Computed values

first transition state for breaking the Nb-N bond of the cluster NbO(OH)2-NHNbO(OH)2 (modelling the oxidised surface of niobium nitride) with H3PO4 in water, 3 further explicit waters, etchant at 1 mol/L, a path on which the metal first binds the new group; at this point: Nb-O forms; ωB97M-V/SMD//B3LYP-D4; Wiberg index of the scissile Nb–N bond to the leaving group: 0.50; WBI(Nb–O, forming): 0.04